First-principles data

GGA-PBEsol run on tungsten(IV) telluride (WTe2), atomically thin sheet, -1.5% uniaxial strain along a shortest lattice vector finished: hole mass (harmonic mean over directions) = 0.428 m_e, energy relative to the unstrained cell = 2.602 meV/atom, uniaxial stress, positive in tension = -1.567 N/m
GGA-PBEsol run on Y3LaO6 (R3) finished: hole mass (harmonic mean over directions) = 1.769 m_e
PBE+D3(BJ) run on demicheleite-(Br) (bismuth thiobromide), +2% biaxial strain in the (010) plane (remark: doubtful) finished: hole mass (harmonic mean over directions) = 1.063 m_e
GGA-PBEsol run on Sc3GaN4 (R-3m) (remark: doubtful: the gap is so narrow that the bands may be inverted) finished: hole mass (harmonic mean over directions) = 0.516 m_e
GGA-PBEsol run on Ge7Si5 (C2) finished: hole mass (harmonic mean over directions) = 0.129 m_e
r²SCAN run on Zn4SiGe3N8 (P1), +2.4% uniaxial strain along [010], other dimensions held finished: hole mass (harmonic mean over directions) = 1.270 m_e, energy relative to the unstrained cell = 5.204 meV/atom, uniaxial stress, positive in tension = 5.902 GPa
rev-vdW-DF2 run on GaB2N2P (Cm), at 10 GPa (remark: doubtful) finished: hole mass (harmonic mean over directions) = 0.488 m_e
GGA-PBEsol run on AlGaSc2O6 (Cm), +0.75% uniaxial strain along [100] (remark: doubtful) finished: hole mass (harmonic mean over directions) = 1.879 m_e
GGA-PBE run on HfMg2GeO6 (R3) (remark: doubtful) finished: hole mass (harmonic mean over directions) = 1.753 m_e
WC run on beta-Si3N4 (P63/m), -1.5% biaxial strain in the (10-10) plane finished: hole mass (harmonic mean over directions) = 0.987 m_e
r2SCAN+D3(BJ) run on WSeTe (P-6m2), -0.75% biaxial strain in the (0001) plane finished: hole mass (harmonic mean over directions) = 0.640 m_e, energy relative to the unstrained cell = 1.532 meV/atom, mean in-plane stress, positive in tension = -1.495 GPa
GGA-PBEsol run on aluminium nitride (AlN), -2.4% uniaxial strain along [11-20], other dimensions held finished: hole mass (harmonic mean over directions) = 0.734 m_e, energy relative to the unstrained cell = 7.582 meV/atom, uniaxial stress, positive in tension = -9.687 GPa
GGA-PBE run on Mg2GeSnO6 (Cc), +0.5% biaxial strain in the (100) plane finished: hole mass (harmonic mean over directions) = 5.320 m_e, energy relative to the unstrained cell = 0.179 meV/atom, mean in-plane stress, positive in tension = 0.679 GPa
PBE+D3(BJ) run on WTiLi2F12 (R-3m), +1.5% biaxial strain in the (0001) plane (remark: doubtful) finished: hole mass (harmonic mean over directions) = 6.438 m_e
PBE+D4 run on ZnCd2MgO4 (Pm), +0.8% biaxial strain in the (100) plane finished: hole mass (harmonic mean over directions) = 0.386 m_e
revPBE+D3(BJ) run on AgNaK4Cl6 (Cmmm), +1.12% shear strain between [010] and [001] (remark: doubtful) finished: hole mass (harmonic mean over directions) = 1.941 m_e